r2SCAN+rVV10 gives HgIF (space group P2_1/m, no. 11) a V/N of 25.5 Å³ per atom.

r²SCAN gives Sr7Ge6 (space group Pnma, no. 62) a V/N of 30.4 Å³ per atom.

r²SCAN gives UHSe (space group P-6m2, no. 187) a V/N of 18.2 Å³ per atom.

r²SCAN gives Zr2CoPd (space group C2/m, no. 12) a V/N of 17.6 Å³ per atom.

r²SCAN predicts that HfZrTiNi2Pd2As4 (space group Pm, no. 6) has a V/N of 16.6 Å³ per atom.

r²SCAN gives CaFe3N3 (space group P2_1/m, no. 11) a V/N of 11.7 Å³ per atom.

r2SCAN+rVV10 predicts that Ba6OSe3S2 (space group C2/m, no. 12) has a V/N of 32.2 Å³ per atom.

r²SCAN gives K6H2ClF3 (space group C2/m) a V/N of 22.1 Å³ per atom.

r2SCAN+rVV10 predicts that Rb2Cd3SiAs4 (space group Cm) has a V/N of 27.5 Å³ per atom.

r²SCAN predicts that Ba2SrYO4 (space group P2/m) has a V/N of 17.8 Å³ per atom.

r2SCAN+U predicts that CrZrSnO6 (space group P4_2nm, no. 102) has a V/N of 11.5 Å³ per atom.

r2SCAN+U gives BaMg30NiO32 (space group P4/mmm, no. 123) a V/N of 9.7 Å³ per atom.

r2SCAN+rVV10 predicts that Ba4P2I (space group R-3m, no. 166) has a V/N of 44.5 Å³ per atom.

r²SCAN predicts that In4B6O15 (space group R3, no. 146) has a V/N of 13.2 Å³ per atom.

r²SCAN predicts that MgAs2O6 (space group P63/mcm) has a V/N of 10.3 Å³ per atom.

r²SCAN predicts that Ti2MnPt (space group P4/mmm) has a V/N of 15.2 Å³ per atom.